{"formula": "AsMnRu", "sg": "P6̄2m", "xc": "r²SCAN", "ωp [eV]": 2.89, "r.m.s. Fermi speed [×10⁵ m/s]": 4.93, "ρλ [×10⁻¹⁶ Ω m²]": 29.7, "minimum plasma energy ħω_p [eV]": 2.10, "ωp,max [eV]": 4.04, "ρ0λ along the best axis [×10⁻¹⁶ Ω m²]": 15.1}
{"formula": "BaNiSb", "sg": "P213", "xc": "r²SCAN+rVV10", "ωp [eV]": 1.48, "r.m.s. Fermi speed [×10⁵ m/s]": 2.30, "ρλ [×10⁻¹⁶ Ω m²]": 56.7}
{"formula": "BiGa₂Sr", "sg": "P2₁/m", "xc": "r²SCAN+rVV10", "ωp [eV]": 3.93, "r.m.s. Fermi speed [×10⁵ m/s]": 6.16, "ρλ [×10⁻¹⁶ Ω m²]": 21.2, "minimum plasma energy ħω_p [eV]": 3.11, "ωp,max [eV]": 4.40, "ρ0λ along the best axis [×10⁻¹⁶ Ω m²]": 17.7}
{"formula": "Rb3CaCe3S8", "sg": "R-3m", "xc": "r²SCAN+rVV10", "ωp [eV]": 0.13, "r.m.s. Fermi speed [×10⁵ m/s]": 0.12, "ρλ [×10⁻¹⁶ Ω m²]": 401, "minimum plasma energy ħω_p [eV]": 0.02, "ωp,max [eV]": 0.16, "ρ0λ along the best axis [×10⁻¹⁶ Ω m²]": 271}
{"formula": "Mg₂Pt₅Sb", "sg": "Pbam", "xc": "r²SCAN", "ωp [eV]": 3.44, "r.m.s. Fermi speed [×10⁵ m/s]": 3.99, "ρλ [×10⁻¹⁶ Ω m²]": 18.8, "minimum plasma energy ħω_p [eV]": 3.17, "ωp,max [eV]": 3.65, "ρ0λ along the best axis [×10⁻¹⁶ Ω m²]": 18.2}
{"formula": "AuCa₃Ga₃Ge₂", "sg": "P6̄2m", "xc": "r²SCAN", "ωp [eV]": 3.10, "r.m.s. Fermi speed [×10⁵ m/s]": 6.71, "ρλ [×10⁻¹⁶ Ω m²]": 35.4, "minimum plasma energy ħω_p [eV]": 2.99, "ωp,max [eV]": 3.31, "ρ0λ along the best axis [×10⁻¹⁶ Ω m²]": 29.6}
{"formula": "Bi₂Si₂Y₅", "sg": "Cmce", "xc": "r²SCAN+rVV10", "ωp [eV]": 1.86, "r.m.s. Fermi speed [×10⁵ m/s]": 2.50, "ρλ [×10⁻¹⁶ Ω m²]": 38.7, "minimum plasma energy ħω_p [eV]": 1.20, "ωp,max [eV]": 2.17, "ρ0λ along the best axis [×10⁻¹⁶ Ω m²]": 31.4}
{"formula": "AgAu₄La₅", "sg": "P4/mmm", "xc": "r²SCAN", "ωp [eV]": 4.96, "r.m.s. Fermi speed [×10⁵ m/s]": 5.81, "ρλ [×10⁻¹⁶ Ω m²]": 12.5, "minimum plasma energy ħω_p [eV]": 4.44, "ωp,max [eV]": 5.20, "ρ0λ along the best axis [×10⁻¹⁶ Ω m²]": 11.5}
{"formula": "Ba₂Ge₄Pt₃Rh", "sg": "P4̄m2", "xc": "r²SCAN", "ωp [eV]": 4.10, "r.m.s. Fermi speed [×10⁵ m/s]": 4.91, "ρλ [×10⁻¹⁶ Ω m²]": 15.1, "minimum plasma energy ħω_p [eV]": 2.34, "ωp,max [eV]": 4.74, "ρ0λ along the best axis [×10⁻¹⁶ Ω m²]": 11.0}
{"formula": "YIr2Ga3", "sg": "Cmcm", "xc": "r²SCAN", "ωp [eV]": 4.47, "r.m.s. Fermi speed [×10⁵ m/s]": 6.35, "ρλ [×10⁻¹⁶ Ω m²]": 16.4, "minimum plasma energy ħω_p [eV]": 3.97, "ωp,max [eV]": 5.28, "ρ0λ along the best axis [×10⁻¹⁶ Ω m²]": 12.6}
{"formula": "NbTe2", "sg": "P63/mmc", "xc": "r²SCAN+rVV10", "ωp [eV]": 1.49, "r.m.s. Fermi speed [×10⁵ m/s]": 2.77, "ρλ [×10⁻¹⁶ Ω m²]": 64.8, "minimum plasma energy ħω_p [eV]": 0.97, "ωp,max [eV]": 1.69, "ρ0λ along the best axis [×10⁻¹⁶ Ω m²]": 51.5}
{"formula": "InSb₃Zr₅", "sg": "P6₃/mcm", "xc": "r²SCAN", "ωp [eV]": 2.24, "r.m.s. Fermi speed [×10⁵ m/s]": 3.36, "ρλ [×10⁻¹⁶ Ω m²]": 34.8, "minimum plasma energy ħω_p [eV]": 2.23, "ωp,max [eV]": 2.27, "ρ0λ along the best axis [×10⁻¹⁶ Ω m²]": 33.9}